Computed values

* monoclinic HfPbK2Te4 (P2/m, no. 10), at 2 GPa: HSE06 volume 33 Å³/atom
* kotulskite (PdTe), (10-10) biaxial strain, ε = -2.4%: PBEsol+DMFT largest lasting moment of a d shell in the paramagnet 0.029 μB, largest instantaneous moment of a d shell 0.741 μB, mass enhancement of the quasiparticles 1.030
* SrTa2O6 (P-31m): GW (G₀W₀@r2SCAN) computed band gap 6.4 eV; vs observed: SrTa2O6 (phase not stated): band gap 4.4 eV (powder)
* Ag2Pb2Se3 (C2/m): PBEsol (remark: without LO-TO splitting) top optical phonon 179 cm-1